First-principles data

According to DFT (r2SCAN), the fcc Ir(111)/Ta-terminated NaCl-type TaN(111) (3 atomic layers)/fcc Ir(111) stack (bottom layer first, near-coincidence cell with 4, 3 and 4 surface unit cells, strain no more than 0.7%, twist angles between neighbouring crystals' close-packed directions θ1 = 30°, θ2 = 30°, parallel lead orientations (no twin)) (remark: this method missed its lab check; an idealized interface) has an adhesion strength as work of adhesion, TaN to overlying Ir of 6.24 J/m2.
At the DFT (r2SCAN) level, the fcc Cu(111) / 1 atomic plane of bcc Mo(110) / fcc Cu(111) junction (bottom layer first, near-coincidence cell with 10, 8 and 10 surface unit cells, strain no more than 1.1%, twist angles between neighbouring crystals' close-packed directions θ1 = 6°, θ2 = 6°, parallel lead orientations (no twin)) (remark: this method missed its lab check; an idealized interface) shows an adhesion energy of the Mo/upper Cu interface of 3.84 J/m2.
At the r²SCAN+rVV10 level, the coherent interface of C54 TiSi2(001) with O-terminated α-quartz SiO2(0001) (matched at 1:1 surface cells, rotated by 0.1°, SiO2 strained by -2.9% and -3.4%, with a the shortest axis and c the longest) (remark: the same calculation in r2SCAN missed its lab check; an idealized interface; the partner is strained, as a thick film wouldn't be; the bare oxygen-rich face may have a lower form) shows a work of adhesion (W_adh) of 6.40 J/m2 and a W_sep (each side retains its interfacial atoms) of 6.76 J/m2.
According to DFT (r2SCAN), the MnP-type PtSi(010) / 4 atomic planes of hcp Ru(0001) / MnP-type PtSi(010) junction (stack listed bottom to top, 3:16:3 surface unit cells, maximum strain 3.1%, twist between close-packed rows of successive crystals 8° then 8°) (remark: this method missed its lab check; an idealized interface; a lower structure may exist) has a work of adhesion per unit area between ruthenium and the upper PtSi crystal of 3.47 J/m2.
At the RPBE level, the fcc Ir(111)–fcc Ir(111) contact with a bcc Mo(110) interlayer 4 monolayers thick (bottom layer first, near-coincidence cell with 15, 14 and 15 surface unit cells, strain no more than 1.4%, twist angles between neighbouring crystals' close-packed directions θ1 = 11°, θ2 = 11°, parallel lead orientations (no twin)) (remark: the same calculation in r2SCAN missed its lab check; an idealized interface) shows an adhesion energy of the Mo/upper Ir interface of 4.39 J/m2.
At the r²SCAN+rVV10 level, the coincidence interface of Al3Sc(111) with Ru(0001) (3:13 interface supercell, azimuthal rotation 16.1°, misfit strain of 2.7% and 2.7% taken up by Ru) (remark: the same calculation in r2SCAN missed its lab check; an idealized interface) shows a work of adhesion (W_adh) of 4.46 J/m2.
At the DFT (r2SCAN) level, the fcc Rh(111)/NaCl-type ZrN(001) (4 atomic layers)/fcc Rh(111) stack (bottom layer first, near-coincidence cell with 5, 3 and 5 surface unit cells, strain no more than 1.6%, twist angles between neighbouring crystals' close-packed directions θ1 = 14°, θ2 = 14°, parallel lead orientations (no twin)) (remark: this method missed its lab check; an idealized interface; it has moments that may be an artifact) shows an adhesion strength as work of adhesion, ZrN to overlying Rh of 2.82 J/m2.
According to RPBE, the Si-terminated fluorite CoSi2(111) / CsCl-type IrAl(110) junction (listed from the bottom up, strained by up to 2.3%, each crystal's close-packed rows turned from the last one's by 9°) (remark: the same calculation in r2SCAN missed its lab check; an idealized interface) has a work of adhesion between CoSi2 (bottom) and IrAl (top) of 2.12 J/m2.
According to DFT (PBEsol), the bcc Mo(110) / AlAu2-terminated P21/m AuAl(101) junction (listed bottom to top, common cell with 13:3 surface unit cells, peak strain 1.7%, successive crystals' close-packed directions rotated 6°) (remark: the same calculation in r2SCAN missed its lab check; an idealized interface; a lower structure may exist) has a work of adhesion between bottom Mo and top AuAl of 3.18 J/m2.
According to RPBE, the hcp Ru(0001) / 7 atomic planes of Ta-terminated rock-salt TaN(111) / 3 atomic planes of hcp Ru(0001) / fcc Cu(111) junction (listed from the bottom up, matched at 12:9:12:13 surface cells, strained by up to 1.4%, each crystal's close-packed rows turned from the last one's by 30° then 30° then 16°) (remark: the same calculation in r2SCAN missed its lab check; an idealized interface; a lower structure may exist) has a W_adh between the lower Ru slab and TaN of 5.06 J/m2, a work of adhesion (between the TaN and the Ru) of 4.96 J/m² and an adhesion energy of the Ru/upper Cu interface of 2.61 J/m2.
At the DFT (r2SCAN) level, the W-terminated WC-type WC(0001) / fcc Rh(111) junction (listed bottom to top, common cell with 13:16 surface unit cells, peak strain 1.2%, successive crystals' close-packed directions rotated 14°) (remark: this method missed its lab check; an idealized interface; it has moments that may be an artifact; a lower structure may exist) shows a work of adhesion of Rh on WC of 5.22 J/m2.
At the DFT (PBEsol) level, the Al-terminated θ-CuAl2(110) / 6 atomic planes of rock-salt TiN(001) / Al-terminated θ-CuAl2(110) junction (listed from the bottom up, matched at 5:12:5 surface cells, strained by up to 2.8%, each crystal's close-packed rows turned from the last one's by 16° then 16°) (remark: the same calculation in r2SCAN missed its lab check; an idealized interface; a lower structure may exist) shows a work of adhesion at the upper TiN/CuAl2 interface of 1.30 J/m2.